Calculated properties

Formula & Case & Method & Remark & Result \\
\hline
gaseous ZnEt2(NMe3) & - & PBE0-D3(BJ) & - & Zn-C distance (centre to ligand) 1.964 Å; Zn-N distance (centre to ligand) 2.379 Å; intrinsic atomic orbital charge on the central Zn 1.20 e; Bader charge on the central Zn 0.84 e \\
gaseous Zn(tBu)⁻ & singlet, anion of: (tert-butyl)zinc & ωB97X-D3(BJ) & - & Zn-C distance (center to ligand) 2.244 Å \\
post-reaction complex of the ligand exchange In(CH3)3 + Zn(C2H5)2 → In(C2H5)(CH3)2 + Zn(C2H5)(CH3) in the gas phase & singlet & ωB97X-D3(BJ) & - & Zn-C distance (bond that the reaction forms) 1.98 Å; Zn-C Mayer bond order (bond that the reaction forms) 0.99 \\
gaseous ZnMe(NiPr2)⁻ & doublet, anion of: (diisopropylamido)(methyl)zinc & ωB97X-D3(BJ) & the ion is at best metastable & Zn-C distance (center to ligand) 2.027 Å; Zn-N distance 1.925 Å; C-Zn-N angle 130 degrees \\